DFT results

Crystal	Symmetry	Theory	Result
Cr3Sc2Si4	No. 92	DFT (r2SCAN)	states at the Fermi level per eV per atom of its element (Sc 3d) 0.19; states at the Fermi level per eV per atom of its element (Cr 3d) 0.36; states at the Fermi level per eV per atom of its element (Si 3p) 0.056
Hf3IrO12Sr4	No. 2	DFT (r2SCAN)	states at the Fermi level per eV per atom of its element (Sr 4d) 0.009; states at the Fermi level per eV per atom of its element (Hf 5d) 0.025; states at the Fermi level per eV per atom of its element (Ir 5d) 1.00; states at the Fermi level per eV per atom of its element (O 2p) 0.049
MoPt12Zn3	No. 123	DFT (r2SCAN)	states at the Fermi level per eV per atom of its element (Mo 4d) 1.27; states at the Fermi level per eV per atom of its element (Pt 5d) 0.82; states at the Fermi level per eV per atom of its element (Zn 3d) 0.013
V4Cr5Al	P4/mmm	DFT (r2SCAN)	states at the Fermi level per eV per atom of its element (V 3d) 0.96; states at the Fermi level per eV per atom of its element (Cr 3d) 0.57; states at the Fermi level per eV per atom of its element (Al 3p) 0.22
Co6SbY12	No. 204	DFT (r2SCAN)	states at the Fermi level per eV per atom of its element (Y 4d) 0.52; states at the Fermi level per eV per atom of its element (Co 3d) 0.34; states at the Fermi level per eV per atom of its element (Sb 5s) 0.006; states at the Fermi level per eV per atom of its element (Sb 5p) 0.093
Ba3Au3Ga	C2/m	DFT (r2SCAN)	states at the Fermi level per eV per atom of its element (Ba 5d) 0.77; states at the Fermi level per eV per atom of its element (Au 5d) 0.051; states at the Fermi level per eV per atom of its element (Ga 4s) 0.047; states at the Fermi level per eV per atom of its element (Ga 4p) 0.75
Pt3Pb2Se2	Cmcm	DFT (r2SCAN)	states at the Fermi level per eV per atom of its element (Pt 5d) 0.16; states at the Fermi level per eV per atom of its element (Pb 6s) 0.048; states at the Fermi level per eV per atom of its element (Pb 6p) 0.26; states at the Fermi level per eV per atom of its element (Se 4p) 0.087
BaCa3Pt	No. 2	r2SCAN+rVV10	states at the Fermi level per eV per atom of its element (Ba 5d) 1.08; states at the Fermi level per eV per atom of its element (Ca 3d) 0.41; states at the Fermi level per eV per atom of its element (Pt 5d) 0.047
Ca4Mg	No. 12	DFT (r2SCAN)	states at the Fermi level per eV per atom of its element (Ca 3d) 0.83
MgPtZn4	No. 191	DFT (r2SCAN)	states at the Fermi level per eV per atom of its element (Pt 5d) 0.14; states at the Fermi level per eV per atom of its element (Zn 3d) 0.006
V5W3	No. 65	DFT (r2SCAN)	states at the Fermi level per eV per atom of its element (V 3d) 1.22; states at the Fermi level per eV per atom of its element (W 5d) 0.45
BiRh2Sc	No. 225	DFT (r2SCAN)	states at the Fermi level per eV per atom of its element (Sc 3d) 0.44; states at the Fermi level per eV per atom of its element (Rh 4d) 1.72; states at the Fermi level per eV per atom of its element (Bi 6s) 0.14; states at the Fermi level per eV per atom of its element (Bi 6p) 0.69
Ga3Y2Zn5	No. 72	DFT (r2SCAN)	states at the Fermi level per eV per atom of its element (Y 4d) 0.72; states at the Fermi level per eV per atom of its element (Zn 3d) 0.012; states at the Fermi level per eV per atom of its element (Ga 4s) 0.024; states at the Fermi level per eV per atom of its element (Ga 4p) 0.30
Co3Ir2Ni4	No. 12	DFT (r2SCAN)	states at the Fermi level per eV per atom of its element (Co 3d) 0.86; states at the Fermi level per eV per atom of its element (Ni 3d) 0.63; states at the Fermi level per eV per atom of its element (Ir 5d) 0.56
Pd6SnTi5	No. 71	DFT (r2SCAN)	states at the Fermi level per eV per atom of its element (Ti 3d) 1.11; states at the Fermi level per eV per atom of its element (Pd 4d) 0.30; states at the Fermi level per eV per atom of its element (Sn 5s) 0.034; states at the Fermi level per eV per atom of its element (Sn 5p) 0.29
CaCe2Rb3S6	No. 12	r2SCAN+rVV10	states at the Fermi level per eV per atom of its element (Ca 3d) 0.007; states at the Fermi level per eV per atom of its element (Ce 5d) 0.004; states at the Fermi level per eV per atom of its element (Ce 4f) 5.35; states at the Fermi level per eV per atom of its element (S 3p) 0.003
Nb5Te8	C2/m	r2SCAN+rVV10	states at the Fermi level per eV per atom of its element (Nb 4d) 0.60; states at the Fermi level per eV per atom of its element (Te 5s) 0.006; states at the Fermi level per eV per atom of its element (Te 5p) 0.15
Al6Ni	No. 63	DFT (r2SCAN)	states at the Fermi level per eV per atom of its element (Ni 3d) 0.47; states at the Fermi level per eV per atom of its element (Al 3p) 0.22
CrRu5	Cm	DFT (r2SCAN)	states at the Fermi level per eV per atom of its element (Cr 3d) 0.84; states at the Fermi level per eV per atom of its element (Ru 4d) 0.70
Nb2SnTi	No. 40	DFT (r2SCAN)	states at the Fermi level per eV per atom of its element (Ti 3d) 1.49; states at the Fermi level per eV per atom of its element (Nb 4d) 1.40; states at the Fermi level per eV per atom of its element (Sn 5s) 0.030; states at the Fermi level per eV per atom of its element (Sn 5p) 0.30
AsNiP2Si	No. 8	DFT (r2SCAN)	states at the Fermi level per eV per atom of its element (Ni 3d) 0.50; states at the Fermi level per eV per atom of its element (Si 3p) 0.086; states at the Fermi level per eV per atom of its element (As 4s) 0.091; states at the Fermi level per eV per atom of its element (As 4p) 0.17; states at the Fermi level per eV per atom of its element (P 3p) 0.18
Ca3Rh4Sn2	No. 12	DFT (r2SCAN)	states at the Fermi level per eV per atom of its element (Ca 3d) 0.21; states at the Fermi level per eV per atom of its element (Rh 4d) 0.73; states at the Fermi level per eV per atom of its element (Sn 5s) 0.053; states at the Fermi level per eV per atom of its element (Sn 5p) 0.59
Ag6SbSn	No. 25	DFT (r2SCAN)	states at the Fermi level per eV per atom of its element (Ag 4d) 0.041; states at the Fermi level per eV per atom of its element (Sn 5s) 0.033; states at the Fermi level per eV per atom of its element (Sn 5p) 0.55; states at the Fermi level per eV per atom of its element (Sb 5s) 0.026; states at the Fermi level per eV per atom of its element (Sb 5p) 0.44
Cu2O	No. 11	DFT (r2SCAN)	states at the Fermi level per eV per atom of its element (Cu 3d) 0.012; states at the Fermi level per eV per atom of its element (O 2p) 0.009
Mg30ZnAlO32	P4/mmm	DFT (r2SCAN)	states at the Fermi level per eV per atom of its element (Zn 3d) 0.005; states at the Fermi level per eV per atom of its element (Al 3p) 0.045; states at the Fermi level per eV per atom of its element (O 2p) 0.030
AgBi2Pd8	No. 12	DFT (r2SCAN)	states at the Fermi level per eV per atom of its element (Pd 4d) 0.31; states at the Fermi level per eV per atom of its element (Ag 4d) 0.080; states at the Fermi level per eV per atom of its element (Bi 6s) 0.079; states at the Fermi level per eV per atom of its element (Bi 6p) 0.40
Cu5PdSi2	No. 71	DFT (r2SCAN)	states at the Fermi level per eV per atom of its element (Pd 4d) 0.23; states at the Fermi level per eV per atom of its element (Cu 3d) 0.11; states at the Fermi level per eV per atom of its element (Si 3p) 0.40
Al4Fe3Mn	No. 123	DFT (r2SCAN)	states at the Fermi level per eV per atom of its element (Mn 3d) 0.67; states at the Fermi level per eV per atom of its element (Fe 3d) 0.51; states at the Fermi level per eV per atom of its element (Al 3p) 0.17
CrNb2Se2S4	Pm	r2SCAN+rVV10	states at the Fermi level per eV per atom of its element (Cr 3d) 0.57; states at the Fermi level per eV per atom of its element (Nb 4d) 0.54; states at the Fermi level per eV per atom of its element (Se 4p) 0.16; states at the Fermi level per eV per atom of its element (S 3p) 0.062
AlCaMgZn	No. 216	DFT (r2SCAN)	states at the Fermi level per eV per atom of its element (Ca 3d) 0.28; states at the Fermi level per eV per atom of its element (Zn 3d) 0.005; states at the Fermi level per eV per atom of its element (Al 3p) 0.40
Ga3Si2Y2	No. 12	DFT (r2SCAN)	states at the Fermi level per eV per atom of its element (Y 4d) 0.38; states at the Fermi level per eV per atom of its element (Ga 4s) 0.049; states at the Fermi level per eV per atom of its element (Ga 4p) 0.15; states at the Fermi level per eV per atom of its element (Si 3p) 0.14
PSi2Ti6	No. 189	DFT (r2SCAN)	states at the Fermi level per eV per atom of its element (Ti 3d) 0.45; states at the Fermi level per eV per atom of its element (Si 3p) 0.079; states at the Fermi level per eV per atom of its element (P 3p) 0.017